An O atom (bonded to 1 In and 3 Zn; 2.74 Å from the defect) at interstitial H (charge +1; as a hydroxyl; nearest metals Zn at 2.3 Å, In at 2.6 Å, In at 2.7 Å, In at 2.8 Å and In at 2.9 Å) in non-crystalline In–Ga–Zn oxide with [In]:[Ga]:[Zn] = 5:1:3 was studied in r2SCAN meta-GGA (remark: such values missed their lab check; a learned potential made the glass), where its ¹⁷O C_Q equals -1.90 MHz and its electric field gradient asymmetry parameter equals 0.52. Within B2GP-PLYP-D3(BJ)//ωB97X-D3(BJ), the gas-phase dissociation InMe2(NHMe) → InMe(NHMe) + CH3 (remark: not checked against measurements) is found to have a bond dissociation energy D_0 of 2.64 eV. Within HISS, O at an interstitial site in amorphous In-Zn oxide (In:Zn = 1:2 at. ratio) (at a site where it rests at charge 0 as a peroxide ion, with O bonded to Zn at 1.95 Å, Zn at 2.30 Å, In at 2.31 Å, and O bonded to Zn at 1.93 Å, Zn at 2.11 Å, Zn at 2.41 Å) (remark: a learned potential made the glass; not checked against measurements, and a related check on crystals missed; a single hole may be bound too weakly; one site in one model) is found to have an Ec − ε(0/-1) of 0.64 eV, an Ec − ε(-1/-2) of 1.35 eV, an acceptor ionization energy (0/-1) of 2.29 eV and an ε(-1/-2) − Ev of 1.58 eV. a parallel bilayer of MoSe2 with its upper layer shifted 1/6 of the cell's long diagonal from AbA AbA stacking (at -2% biaxial strain, sites lettered from the bottom, anions in capitals, AbA BcB is at 1/3) was studied in r²SCAN+rVV10 (remark: not checked against measurements), where its relative energy with respect to AbA BcB stacking equals 41.10 meV per unit cell, its van der Waals gap (distance between facing atomic planes) equals 3.630 angstrom and its ΔV (top vacuum − bottom vacuum) equals -6.9 mV. Within transition-state theory on ωB97M-V//r²SCAN+rVV10, methylsilane adsorbed on Si(100)-(2×1), with one Cl on each dimer atom (1.18 nm² cell, gas at 10 Pa) (remark: not checked against measurements) is found to have a common logarithm of the fraction of sites occupied by the intact molecule at equilibrium at 250 °C, disregarding reactions of -8.9. Within rev-vdW-DF2, the elementary step CH₂CHCHCH* + O* → CH₂CHCHC* + OH* on Ru(10-11) is found to have a C-H separation at the saddle point for the dissociating bond of 1.32 angstrom, a d(H–O) at the transition state for the incipient bond of 1.37 angstrom, a magnitude of the imaginary frequency at the transition state in the rigid-slab approximation of 1396 cm⁻¹, a net adsorbate charge at the transition state from Bader analysis of -1.23 e and a zero-point energy correction to the forward activation energy of -0.12 eV. Within one-shot HSE06 on r²SCAN+rVV10 orbitals and geometries, a substrate-free ultrathin film of anatase-type TiO₂ (parent space group I41/amd, (100) orientation, 8 cation layers) (2×1 in-plane cell, uptake of 10 H₂O per face per 72 Å²) (remark: not checked against measurements; these methods wrongly put other TiO2 phases below rutile) is found to have an E_rel (refs. bulk P42/mnm rutile and free H₂O, 0 K) of -293.5 meV per cation and a bulk energy difference ΔE (parent crystal minus P42/mnm rutile) of -90.5 meV per cation. Within PBEsol (partly with r²SCAN force constants) + T-matrix and Boltzmann transport, Mg at the Ge position in zincblende GeSi (ordered structure, neutral charge state, 2 unpaired electrons, defect concentration 1×10²⁰ cm⁻³) (remark: the same calculation in r2SCAN missed its lab check; leaves out scattering by the defect's spin or reorientation; the change in the bonds probably reaches beyond the atoms calculated; rough, as its electronic state depends on the k-points; the real, disordered material conducts heat much less well) is found to have a phonon thermal conductivity at 300 K with the defect's mass mismatch but unchanged force constants of 80.3 W/m·K and a lattice thermal conductivity κL at 300 K including only the force-constant perturbation of the defect of 37.4 W/m·K. an adsorbed gold cluster of 6 atoms on single-layer WSe₂ (most stable structure that is 3D or stands on the surface) was studied in r²SCAN+rVV10, where its closest Au···Au contact within the cluster equals 2.60 angstrom, its shortest interatomic distance to Se in the surface equals 2.53 angstrom, its total Bader charge of the cluster equals -0.24 e, its total Hirshfeld spin moment of the cluster equals 0.0 μB and its cluster/support interaction energy with the isolated cluster kept at its adsorbed geometry (positive for attraction) equals 2.04 eV. Within r2SCAN meta-GGA, an O atom (bonded to 1 In and 2 Zn; 3.73 Å from the defect) at an O vacancy (charge +2; the missing O was bonded to 1 In and 2 Zn; nearest metals In at 2.4 Å, Zn at 2.4 Å, Zn at 2.7 Å, In at 3.6 Å and In at 3.7 Å) in amorphous ternary oxide containing indium and zinc in a mole ratio of 5 to 1 (remark: not checked against measurements; a learned potential made the glass; without the cell's charged background, about 0.2 eV higher per unit of positive charge; with the core hole its sign may differ) is found to have an initial-state O 1s core-level shift (CLS) from the mean O binding energy in the defect-free film of 0.04 eV and an initial-state contribution to the O 1s binding energy shift, referenced to the same atom with no defect present of 0.58 eV. Within r2SCAN meta-GGA, an O atom (of a hydroxyl; neighbours Zn at 1.93 Å (which has 4 O), Zn at 2.05 Å (5 O), Zn at 2.06 Å (4 O); H at 0.984 Å; 0.98 Å from the defect) at interstitial H (charge +1; as a hydroxyl; nearest metals Zn at 2.3 Å, Zn at 2.6 Å, Zn at 2.6 Å, In at 2.7 Å and In at 2.8 Å) in non-crystalline In–Ga–Zn oxide with [In]:[Ga]:[Zn] = 1:1:2 (remark: such values missed their lab check; a learned potential made the glass) is found to have a ¹⁷O C_Q of -5.14 MHz and an electric field gradient asymmetry parameter of 0.35. C at the Si position next to a N-site vacancy in β-Si₃N₄ (charge -2, spin 1/2, on the N site with 3 Si at a mean 1.74 Å, about C1 symmetry, nucleus: N with 1 C at 1.47 Å and 2 Si at 1.74 to 1.76 Å, 1.47 Å from the atom with the most spin) was studied in HSE06 hybrid DFT, where its PAW-sphere p spin population of the atom equals 0.020 electrons. An O atom (bonded to 4 Zn; 3.12 Å from the defect) at interstitial H (charge -1; as a hydroxyl; nearest metals Zn at 2.2 Å, Zn at 2.4 Å, In at 2.6 Å, In at 2.6 Å and In at 2.7 Å) in amorphous ternary oxide containing indium and zinc in a mole ratio of 1 to 1 was studied in HSE06 on r²SCAN geometries (remark: such values missed their lab check; a learned potential made the glass; metals trap two of the electrons, and in HSE06 such forms are almost never as stable as charge +1; includes a lasting rearrangement of the glass), where its ¹⁷O C_Q equals -2.68 MHz. Within ωB97M-V//ωB97X-D3(BJ), gaseous Mo(NtBu)2(NH2)⁻ (anion of: amidobis(tert-butylimido)molybdenum) is found to have a 2S+1 (ground state) of 1. An O atom (bonded to 2 Ga and 1 Zn at 1.84 to 1.95 Å) in amorphous Ga-Zn oxide (Ga:Zn = 2:1) (defect-free, quenched sample 2) was studied in LAK on r²SCAN geometries (remark: such values missed their lab check; a learned potential made the glass), where its ¹⁷O C_Q equals 4.20 MHz. Within rev-vdW-DF2, adsorbed layer of I atoms on Ni/Si-terminated NiSi(111) (slab area 1.16 × 10⁻¹⁴ cm² per cell) is found to have a work function of the adsorbate-covered surface at 0.9 per nm² of 5.00 eV, a mean net charge per adsorbate from Bader analysis, coverage 0.9 per nm² of -0.45 e, a work function of the adsorbate-covered surface at 1.7 per nm² of 5.04 eV, a mean net charge per adsorbate from Bader analysis, coverage 1.7 per nm² of -0.44 e, a work function of the adsorbate-covered surface at 2.6 per nm² of 5.06 eV and a mean net charge per adsorbate from Bader analysis, coverage 2.6 per nm² of -0.44 e. Within r2SCAN meta-GGA, an O atom (bonded to 2 In and 2 Ga; to 1 In and 2 Ga without the defect; 3.44 Å from the defect) at an O vacancy (charge +2; the missing O was bonded to 2 In and 2 Zn; nearest metals Zn at 2.2 Å, In at 2.4 Å, In at 2.5 Å, Zn at 2.7 Å and Ga at 3.4 Å) in non-crystalline In–Ga–Zn oxide with [In]:[Ga]:[Zn] = 3:1:1 (remark: such values missed their lab check; a learned potential made the glass) is found to have a ¹⁷O C_Q of 2.53 MHz and an electric field gradient asymmetry parameter of 0.85. Within ωB97M-V//ωB97X-D3(BJ), the gas-phase dissociation IrCl(OH)⁻ → IrCl + OH⁻ (remark: not checked against measurements) is found to have a D(0 K) of 4.53 eV. An O atom (bonded to 1 In, 1 Ga and 1 Zn at 1.82 to 2.10 Å) in melt-quenched amorphous InGaZnO₄ (quench rate 270 K/ps) (pristine, quenched model 2) was studied in HSE06 on r²SCAN geometries (remark: such values missed their lab check; a learned potential made the glass), where its ¹⁷O C_Q equals 5.97 MHz. F at the C position next to P at the Si position in 4H-SiC (space group P6₃mc) (polytype: 4H, defect charge: +1, total spin: 1/2, Si site: hexagonal, C site: quasi-cubic, approx. defect point group: C1) was studied in PBEsol on HSE06 geometries, where its net spin magnetization summed over all C sites equals 0.25 electrons, its net spin magnetization summed over all F sites equals 0.06 electrons, its net spin magnetization summed over all P sites equals 0.10 electrons and its net spin magnetization summed over all Si sites equals 0.59 electrons. Within scalar-relativistic r²SCAN, a pair of neutral Lu and Pt atoms in vacuum (lowest state identified, spin-unrestricted SCF) is found to have a net number of unpaired spins at a separation of 1.8 Å of 1 and a net number of unpaired spins at a separation of 2 Å of 1. the dissociation of adsorbed CHOH into adsorbed HCO and H on Rh(111) was studied in r²SCAN+rVV10//rev-vdW-DF2 (remark: not checked against measurements; the slab's lower magnetic state isn't used), where its reaction energy for separately adsorbed reactants and products equals -0.63 eV. the conversion of aqueous [Co(H₂O)₆]²⁺ to [Co(C₂H₂N₃)(H₂O)₅]⁺ by uptake of C₂H₂N₃⁻ and loss of H₂O (ligand, in any protonation state: 1,2,4-triazole) was studied in ωB97M-V/SMD//B3LYP-D4 with no outer waters (remark: this method missed its lab check; the method's mean absolute error on like measurements is 8.1 log units), where its log10 of the stability constant at 25 °C equals 9.3 and its standard Gibbs free energy of reaction at 25 °C equals -52.8 kJ/mol. Within scalar-relativistic r²SCAN, a pair of neutral Sb and Os atoms in vacuum (μ < 0 if Os is δ−, lowest-energy electronic solution found) is found to have a dipole moment μ at an interatomic distance of 1.5 Å of -1.34 D, a dipole moment μ at an interatomic distance of 1.6 Å of -0.20 D, a dipole moment μ at an interatomic distance of 1.8 Å of 0.01 D, a dipole moment μ at an interatomic distance of 2 Å of -0.02 D and a dipole moment μ at an interatomic distance of 2.2 Å of -0.03 D. Within HSE06 hybrid DFT, Sn at the Zn position in zincblende ZnS (net spin moment: 0 μB for charge +2, 1 μB for charge +1) is found to have an ε(+2/+1) − Ev of 1.63 eV and an Ec − ε(+2/+1) of 1.74 eV. C at the O position next to a H interstitial defect in alpha-quartz SiO₂ (charge -1, atom: Si with 3 O at 1.65 to 1.66 Å and 1 C at 1.73 Å, 1.7 Å from the defect) was studied in PBEsol ΔSCF on r²SCAN geometries (remark: such values missed their lab check; the frozen core may make Si's shifts 10 to 20% too large), where its Si 2p BE shift vs. pristine crystal equals -2.57 eV. Within ωB97M-V//r²SCAN+rVV10, tricarbonyl(trimethylenemethane)ruthenium adsorbed on a full inhibitor layer of aniline (bound by aniline + OH* → C6H6N* + H2O; 2.3 per nm²) on hydroxylated m-ZrO₂(-111), bridging OH coverage 4.5 nm⁻² (1.33 nm² of surface per supercell) (remark: not checked against measurements) is found to have an energy change on adsorption of the intact molecule (negative if bound) of -0.92 eV. Within r²SCAN+rVV10//rev-vdW-DF2, SiH₃I on Si-terminated TiSi(210) (b < c < a setting) (remark: the same calculation in rev-vdW-DF2 missed its lab check) is found to have an energy of adsorption (negative = exothermic) of -1.82 eV and an energy of formation from SiH₄(g), HI(g) and H₂(g) of -2.51 eV. the gas-phase reaction PdCl → Pd + Cl was studied in a collision-limit estimate on CCSD(T)//PBE0-D3(BJ) (remark: not checked against measurements), where its common logarithm of an upper bound on the high-pressure-limit rate constant in s⁻¹ at 200 °C equals -16.2, its common logarithm of an upper bound on the high-pressure-limit rate constant in s⁻¹ at 300 °C equals -10.9 and its common logarithm of an upper bound on the high-pressure-limit rate constant in s⁻¹ at 400 °C equals -7.2. Within rev-vdW-DF2, Mo((CH3)3CNH)N adsorbed on Mo/N-terminated β-Mo2N(001) is found to have a Bader charge on the adsorbate (net) of -0.74 e, a Δφ on adsorption at 1.08 nm² per adsorbate of -0.40 eV and a top harmonic vibrational frequency of the adsorbed species of 3247 cm⁻¹. Within detailed balance with unit sticking on rev-vdW-DF2, CH₃C(CH₃)O on the mixed silicon/titanium-terminated Ti₅Si₃ (0001) surface (remark: this method missed its lab check on binding energies; the program warned about an electronic state) is found to have a log10 k_des (s⁻¹) at 200 °C of -10.3, a log10 k_des (s⁻¹) at 300 °C of -5.3 and a log10 k_des (s⁻¹) at 400 °C of -1.9. S on O's site in MgO (space group Fm-3m) (net spin 0 μB at charge +2 and 1 μB at charge +1) was studied in HSE06 + one-dimensional multiphonon theory (remark: one vibration describes it poorly; other routes probably dominate; such values missed their lab check badly, and real capture can be far faster), where its direct MPE electron capture cross section at 300 K (initial charge +2) equals 9.2e-21 cm², its direct MPE electron capture cross section at 150 K (initial charge +2) equals 8.1e-21 cm², its direct MPE electron capture cross section at 450 K (initial charge +2) equals 2.4e-20 cm², its direct multiphonon electron capture coefficient at 300 K for the defect in charge state +2 equals 1.8e-13 cm³/s and its Eσ for electron capture near 300 K, initial charge state q = +2 equals 0.04 eV.